DFT results

scalar-relativistic r2SCAN predicts that a neutral C atom interacting with a neutral Pt atom in vacuum (lowest electronic state found, head-on collision, by centre-of-mass energy) (remark: not checked against measurements) has a distance of closest approach (at 300 eV) of 0.651 Å, a distance of closest approach (at 1000 eV) of 0.4482 Å and a distance of closest approach (at 3000 eV) of 0.2986 Å.
scalar-relativistic ωB97M-V predicts that an isolated pair of neutral I and Re atoms (lowest electronic state found, head-on collision, by centre-of-mass energy) (remark: not checked against measurements; lacks spin-orbit coupling, which matters here) has a distance of closest approach (at 1 eV) of 2.060 Å, a distance of closest approach (at 3 eV) of 1.967 Å, a distance of closest approach (at 10 eV) of 1.789 Å, a distance of closest approach (at 30 eV) of 1.565 Å and a distance of closest approach (at 100 eV) of 1.277 Å.
scalar-relativistic MP2 gives a neutral Br atom interacting with a neutral W atom in vacuum (lowest electronic state found, head-on collision, by centre-of-mass energy) (remark: not checked against measurements; lacks spin-orbit coupling, which matters here) a distance of closest approach (at 1 eV) of 1.852 Å, a distance of closest approach (at 3 eV) of 1.782 Å, a distance of closest approach (at 10 eV) of 1.631 Å, a distance of closest approach (at 30 eV) of 1.427 Å and a distance of closest approach (at 100 eV) of 1.164 Å.
scalar-relativistic Hartree-Fock predicts that a neutral Ne atom interacting with a neutral W atom in vacuum (lowest electronic state found, head-on collision, by centre-of-mass energy) (remark: not checked against measurements; lacks spin-orbit coupling, which matters here) has a distance of closest approach (at 1 eV) of 2.218 Å, a distance of closest approach (at 3 eV) of 1.853 Å, a distance of closest approach (at 10 eV) of 1.508 Å, a distance of closest approach (at 30 eV) of 1.246 Å, a distance of closest approach (at 100 eV) of 0.950 Å and a distance of closest approach (at 300 eV) of 0.720 Å.
scalar-relativistic CCSD(T) predicts that a neutral Cr atom interacting with a neutral Se atom in vacuum (lowest electronic state found, head-on collision, by centre-of-mass energy) (remark: not checked against measurements) has a distance of closest approach (at 1000 eV) of 0.547 Å.
scalar-relativistic PBE0 predicts that a neutral Cd atom interacting with a neutral Ir atom in vacuum (lowest electronic state found, head-on collision, by centre-of-mass energy) (remark: not checked against measurements) has a distance of closest approach (at 300 eV) of 0.986 Å, a distance of closest approach (at 1000 eV) of 0.744 Å and a distance of closest approach (at 3000 eV) of 0.548 Å.
scalar-relativistic CCSD(T) gives a neutral Ne atom interacting with a neutral Zr atom in vacuum (lowest electronic state found, head-on collision, by centre-of-mass energy) (remark: not checked against measurements; less sure, as one determinant describes the pair poorly) a distance of closest approach (at 100 eV) of 0.904 Å.
scalar-relativistic ωB97M-V gives a neutral He atom interacting with a neutral Ga atom in vacuum (lowest electronic state found, head-on collision, by centre-of-mass energy) (remark: not checked against measurements) a distance of closest approach (at 1000 eV) of 0.2273 Å and a distance of closest approach (at 3000 eV) of 0.128 Å.
scalar-relativistic PBE0 predicts that a neutral Rb atom interacting with a neutral Zr atom in vacuum (lowest electronic state found, head-on collision, by centre-of-mass energy) (remark: not checked against measurements) has a distance of closest approach (at 1000 eV) of 0.639 Å and a distance of closest approach (at 3000 eV) of 0.4585 Å.
scalar-relativistic r2SCAN predicts that an isolated pair of neutral B and Ta atoms (lowest electronic state found, head-on collision, by centre-of-mass energy) (remark: not checked against measurements) has a distance of closest approach (at 1000 eV) of 0.4134 Å and a distance of closest approach (at 3000 eV) of 0.2697 Å.
scalar-relativistic Hartree-Fock gives a neutral Sc atom interacting with a neutral Y atom in vacuum (lowest electronic state found, head-on collision, by centre-of-mass energy) (remark: not checked against measurements) a distance of closest approach (at 3 eV) of 2.122 Å, a distance of closest approach (at 10 eV) of 1.710 Å, a distance of closest approach (at 30 eV) of 1.398 Å, a distance of closest approach (at 100 eV) of 1.077 Å, a distance of closest approach (at 300 eV) of 0.819 Å and a distance of closest approach (at 1000 eV) of 0.567 Å.
scalar-relativistic r2SCAN predicts that a neutral N atom interacting with a neutral Ru atom in vacuum (lowest electronic state found, head-on collision, by centre-of-mass energy) (remark: not checked against measurements) has a distance of closest approach (at 1 eV) of 1.245 Å, a distance of closest approach (at 3 eV) of 1.209 Å, a distance of closest approach (at 10 eV) of 1.120 Å, a distance of closest approach (at 30 eV) of 0.987 Å, a distance of closest approach (at 100 eV) of 0.804 Å and a distance of closest approach (at 300 eV) of 0.627 Å.
scalar-relativistic MP2 predicts that an isolated pair of neutral Cr and La atoms (lowest electronic state found, head-on collision, by centre-of-mass energy) (remark: not checked against measurements) has a distance of closest approach (at 1 eV) of 1.916 Å, a distance of closest approach (at 100 eV) of 1.074 Å, a distance of closest approach (at 300 eV) of 0.853 Å, a distance of closest approach (at 1000 eV) of 0.616 Å and a distance of closest approach (at 3000 eV) of 0.4423 Å.
scalar-relativistic CCSD(T) gives a neutral Sc atom interacting with a neutral Os atom in vacuum (lowest electronic state found, head-on collision, by centre-of-mass energy) (remark: not checked against measurements) a distance of closest approach (at 300 eV) of 0.842 Å and a distance of closest approach (at 1000 eV) of 0.624 Å.
scalar-relativistic r2SCAN predicts that an isolated pair of neutral K and Ti atoms (lowest electronic state found, head-on collision, by centre-of-mass energy) (remark: not checked against measurements) has a distance of closest approach (at 1000 eV) of 0.4789 Å and a distance of closest approach (at 3000 eV) of 0.3157 Å.
scalar-relativistic Hartree-Fock gives an isolated pair of neutral Nb and Ir atoms (lowest electronic state found, head-on collision, by centre-of-mass energy) (remark: not checked against measurements; lacks spin-orbit coupling, which matters here) a distance of closest approach (at 3 eV) of 1.835 Å, a distance of closest approach (at 10 eV) of 1.614 Å, a distance of closest approach (at 30 eV) of 1.410 Å and a distance of closest approach (at 100 eV) of 1.172 Å.
scalar-relativistic ωB97M-V gives a neutral Cl atom interacting with a neutral Se atom in vacuum (lowest electronic state found, head-on collision, by centre-of-mass energy) (remark: not checked against measurements) a distance of closest approach (at 1000 eV) of 0.521 Å and a distance of closest approach (at 3000 eV) of 0.3463 Å.
scalar-relativistic LDA predicts that a neutral He atom interacting with a neutral Lu atom in vacuum (lowest electronic state found, head-on collision, by centre-of-mass energy) (remark: not checked against measurements) has a distance of closest approach (at 1 eV) of 1.708 Å, a distance of closest approach (at 3 eV) of 1.458 Å, a distance of closest approach (at 10 eV) of 1.183 Å, a distance of closest approach (at 30 eV) of 0.922 Å, a distance of closest approach (at 100 eV) of 0.658 Å and a distance of closest approach (at 300 eV) of 0.4648 Å.
scalar-relativistic MP2 gives a neutral Be atom interacting with a neutral Tl atom in vacuum (lowest electronic state found, head-on collision, by centre-of-mass energy) (remark: not checked against measurements; lacks spin-orbit coupling, which matters here) a distance of closest approach (at 1 eV) of 1.920 Å, a distance of closest approach (at 3 eV) of 1.713 Å, a distance of closest approach (at 10 eV) of 1.401 Å, a distance of closest approach (at 30 eV) of 1.123 Å, a distance of closest approach (at 100 eV) of 0.844 Å and a distance of closest approach (at 300 eV) of 0.616 Å.
scalar-relativistic ωB97M-V predicts that an isolated pair of neutral Hf and Au atoms (lowest electronic state found, head-on collision, by centre-of-mass energy) (remark: not checked against measurements) has a distance of closest approach (at 300 eV) of 0.999 Å, a distance of closest approach (at 1000 eV) of 0.767 Å and a distance of closest approach (at 3000 eV) of 0.582 Å.
scalar-relativistic MP2 predicts that an isolated pair of neutral Ga and Pb atoms (lowest electronic state found, head-on collision, by centre-of-mass energy) (remark: not checked against measurements; lacks spin-orbit coupling, which matters here) has a distance of closest approach (at 1 eV) of 2.009 Å, a distance of closest approach (at 3 eV) of 1.883 Å, a distance of closest approach (at 10 eV) of 1.663 Å, a distance of closest approach (at 30 eV) of 1.427 Å and a distance of closest approach (at 100 eV) of 1.162 Å.
scalar-relativistic ωB97M-V gives an isolated pair of neutral S and Pt atoms (lowest electronic state found, head-on collision, by centre-of-mass energy) (remark: not checked against measurements) a distance of closest approach (at 300 eV) of 0.829 Å, a distance of closest approach (at 1000 eV) of 0.593 Å and a distance of closest approach (at 3000 eV) of 0.418 Å.
scalar-relativistic LDA predicts that a neutral O atom interacting with a neutral F atom in vacuum (lowest electronic state found, head-on collision, by centre-of-mass energy) (remark: not checked against measurements; the basis may hold a barely bound electron too tightly) has a distance of closest approach (at 30 eV) of 0.754 Å.
scalar-relativistic MP2 predicts that a neutral Si atom interacting with a neutral W atom in vacuum (lowest electronic state found, head-on collision, by centre-of-mass energy) (remark: not checked against measurements; lacks spin-orbit coupling, which matters here; less sure, as one determinant describes the pair poorly) has a distance of closest approach (at 30 eV) of 1.298 Å.